First-principles data

Compound  Symmetry  Case  Theory  Remark  ¹³⁹La Fermi contact hyperfine coupling [MHz]  ¹³⁹La dipolar hyperfine term A_dip (A∥ = A_iso + 2A_dip) [MHz]
hexagonal La2O3  P-3m1  Al on La's site next to Y on La's site, charge -1, spin 1/2, about Cs symmetry, nucleus: La with 7 O at 2.41 to 2.94 Å, 3.64 Å from the atom with the most spin, mean of 2 alike  PBEsol on HSE06 geometries  the isotropic part lacks core polarization  20.7  8.06